Computed values

| crystal | symmetry | method | ε″ (interband, 0.5 eV) | ε″ (interband, 0.75 eV) | ε″ (interband, 1 eV) | ε″ (interband, 1.25 eV) | ε″ (interband, 1.5 eV) | ε″ (interband, 2 eV) |
|---|---|---|---|---|---|---|---|---|
| Zr3SnB | Cmcm, No. 63 | DFT-r2SCAN | 30 | 17 | 17 | 17 | 17 | 17 |